TaCl3 (C2/m)
functional: r2SCAN+rVV10
local spin moment on Ta: 0.00 Bohr magnetons

Mn2Ta Laves phase
functional: BLYP
local spin moment on Ta: 0.03 Bohr magnetons
local spin moment on Mn: 1.06 Bohr magnetons